AuScS2 (R-3m) by DFT-PBEsol (remark: without LO-TO splitting) => top optical phonon 418 cm-1